## Ga2Zn2K (space group P4/nmm, #129), (1 0 0) surface, 8.9 Å thick film
GGA-PBE results
density of states within about 0.2 eV of the Fermi energy: 0.522 states/eV per atom

## PtTe (space group P63/mmc, #194), (10-10) surface, 11.0 Å thick film
GGA-PBE results
remark: doubtful
density of states within about 0.2 eV of the Fermi energy: 0.505 states/eV per atom

## ZrSeTe (space group P3m1, #156)
r2SCAN+rVV10 results
density of states within about 0.2 eV of the Fermi energy: 0.094 states/eV per atom

## Hf3Ge2 (space group P4/mbm, #127), (1 0 0) surface, 3.6 Å thick film
GGA-PBEsol results
density of states within about 0.2 eV of the Fermi energy: 1.412 states/eV per atom